Computed values

According to r2SCAN+rVV10, the matlockite-type NdOCl (001)/cubic Ge (100) interface has a work of separation per unit area of 0.395 J/m^2, a minimum interfacial distance of 3.45 Å and an interfacial dipole of 0.927 eV.
According to r2SCAN+rVV10 with HSE06 band edges, Im-3m Nb(110) on P-3m1 MgO2H2(0001), fit 2 (remark: this method failed a lab check: a barrier's change between two metals on one substrate) has an electron injection barrier of 2.29 eV and a hole injection barrier of 4.25 eV.
At the r2SCAN+rVV10 level, the cubic K2Se (110)/cubic GaP (110) interface shows a work of separation per unit area of 0.664 J/m^2, a minimum interfacial distance of 2.47 Å and an interfacial dipole of -2.53 eV.
According to a dielectric-dependent hybrid with spin–orbit coupling, LaInO3/BaSnO3 on PrScO3(001) (remark: this method failed a lab check: barrier for electrons) has a CBO (second layer relative to the first layer) of -2.20 eV. Measurements on the interface of BaSnO3 with LaInO3 (perovskite) find a conduction band offset of 1.6 eV (in size, approximate).
At the a dielectric-dependent hybrid with spin–orbit coupling level, the junction between β-(In0.125Ga0.875)2O3 and β-Al0.25In0.25Ga1.5O3 (substrate: β-Al0.25In0.25Ga1.5O3(−201)) (remark: this method failed a lab check: barrier for holes) shows a VBO (first layer relative to the second layer) of 0.000496 eV.
At the r2SCAN+rVV10 level, the orthorhombic Sb2S3 (100)/tetragonal BaCu2O2 (001) interface shows a work of separation per unit area of 0.688 J/m^2, a minimum interfacial distance of 2.03 Å and an interfacial dipole of 1.62 eV.
At the r²SCAN level, La10Si8O3 (P6/mmm) shows a formation energy from the elements of -1.49 eV per atom.
According to r2SCAN+rVV10 with HSE06 band edges, a film of cubic CdSe (110) on hexagonal MoS2 (0001), coincidence cell 2 has a VBO (film relative to the substrate) of -0.441 eV and a CBO (film relative to the substrate) of -0.497 eV.